Formula, System, Functional, Remark, "lg of the substrate-to-substrate uptake rate ratio, Mo(110) divided by Si3N4, T = 400 °C", "lg of the substrate-to-substrate uptake rate ratio, Mo(110) divided by Si3N4, T = 550 °C"
bare Mo(110) versus amorphous Si3N4 with 4.3 NH2 and 4.3 NH per nm², "initial uptake of MoCl5 after the inhibitor acetylacetone (enol) (100 Pa; a layer with a one-molecule gap in each cell wherever it stays), under 10 Pa of precursor", transition-state theory on optB88-vdW//r2SCAN+rVV10 (no better than guessing on published processes), "r2SCAN+rVV10 missed its lab check on sticking probabilities; first steps on ideal surfaces, not a film's selectivity; one patch of a glass that a learned potential made; the slab has a lower form; this approach missed its lab check on selectivity; uptake on Mo(110) may be too high; uptake on Si3N4 may be too high", 7.3, 7.0